First-principles data

LaCuO3 (space group R-3c), -1% biaxial strain in the (10-10) plane | DFT-r2SCAN | electronic DOS in a window of about ±0.2 eV centered on the Fermi energy: 0.252 states/eV per atom | E(ε) − E(0): 1.875 meV per atom | avg. in-plane stress (+ = tension): -2.731 GPa
trigonal ordered PtSe₁.₅Te₀.₅ (space group #156), -2% uniaxial strain along [1-100] | HSE06+D3(BJ) | electronic DOS in a window of about ±0.2 eV centered on the Fermi energy: 0.212 states/eV per atom | E(ε) − E(0): 3.790 meV per atom | axial stress under uniaxial loading (tensile positive): -2.968 GPa
tetragonal Ga₄GeBi₂Se (space group #121) | rVV10 | electronic DOS in a window of about ±0.2 eV centered on the Fermi energy: 0.074 states/eV per atom
Sr2NbO4 (space group I4/mmm) | OFR2 | electronic DOS in a window of about ±0.2 eV centered on the Fermi energy: 0.413 states/eV per atom
tetragonal InTi₂ZrC (space group #123) | rev-vdW-DF2 | electronic DOS in a window of about ±0.2 eV centered on the Fermi energy: 0.808 states/eV per atom
tetragonal InAgCa₂ (space group #123) | DFT-PBEsol | electronic DOS in a window of about ±0.2 eV centered on the Fermi energy: 0.628 states/eV per atom | modulus of rigidity (Hill average): 19.78 GPa | Hill Young's modulus EH: 50.97 GPa | elastic stiffness coefficient c11: 57.30 GPa | elastic stiffness coefficient c12: 26.01 GPa | elastic stiffness coefficient c13: 36.30 GPa
cubic Co₅Nb (space group #216), at 6 GPa | WC | electronic DOS in a window of about ±0.2 eV centered on the Fermi energy: 1.635 states/eV per atom | electron spin polarization in an energy window around EF: -67.46 % | largest atomic spin magnetic moment: 1.580 μ_B
SrAg2SnSi (space group I4mm) | DFT (LDA) | electronic DOS in a window of about ±0.2 eV centered on the Fermi energy: 0.305 states/eV per atom